Computed values

[r2SCAN+rVV10 with HSE06 band edges] MgAl2S4 on PdSe2 (remark: this method failed a lab check: barrier for holes): valence band lineup (PdSe2 measured from MgAl2S4) = 0.0174 eV
[r2SCAN+rVV10] hexagonal AuSn (10-11) on a cubic PbSe (100) substrate: shortest interatomic distance across the interface = 2.66 Å, interface dipole potential = 0.584 eV
[r2SCAN+rVV10] tetragonal NbPd3 (001) on a hexagonal InN (10-10) substrate (remark: this method failed a lab check: work of separation): W_sep = 3.19 J m-2
[r2SCAN+rVV10 with HSE06 band edges] rhombohedral KYS2 (10-14)/cubic ZnSe (110) stack: valence band lineup (KYS2 measured from ZnSe) = -0.540 eV, conduction band lineup (KYS2 measured from ZnSe) = 0.370 eV
[r2SCAN+rVV10] cubic ScPdSb (110) on an orthorhombic Na2S5 (110) substrate: W_sep = 1.55 J m-2, shortest interatomic distance across the interface = 2.44 Å, interface dipole potential = 0.678 eV
[HSE06 with spin–orbit coupling] AlxGa1−xN (x = 0.1875)/InxGa1−xN (x = 0.0625) heterostructure, strained to Al0.1875Ga0.8125N (10−10): conduction band lineup (In0.0625Ga0.9375N measured from Al0.1875Ga0.8125N) = -0.353 eV, calculated band gap Eg of Al0.1875Ga0.8125N = 3.62 eV, calculated band gap Eg of In0.0625Ga0.9375N = 3.04 eV
[r2SCAN+rVV10] cubic LiZn (100) on an orthorhombic SiSe2 (010) substrate: shortest interatomic distance across the interface = 2.57 Å, interface dipole potential = -0.474 eV
[r2SCAN+rVV10] MgI2 on MoS2: areal binding energy = 12.4 meV Å⁻², interlayer spacing = 3.70 Å, interface dipole energy = -0.0990 eV